Calculated properties

tetragonal Hf2CoZn (P4/mmm)
functional: DFT-r2SCAN
DOS at EF: 0.76 per eV per atom

trigonal Mg3Zn8In (P3m1)
functional: DFT-r2SCAN
DOS at EF: 0.26 per eV per atom

MnPd6Pt2 (C2/m)
functional: DFT-r2SCAN
DOS at EF: 1.39 per eV per atom

TiMn2AlC2 (P63/mmc)
functional: DFT-r2SCAN
DOS at EF: 0.42 per eV per atom